When V_N + O near the SiO2/GaN(1-100) interface (0.5 Å deep in GaN, measured from interface 1) is calculated with HISS (remark: one site in one model; shallow levels aren't counted), the stable charge with the Fermi level at the VBM of GaN is 1 e and the stable charge with the Fermi level at the CBM of GaN is -1 e.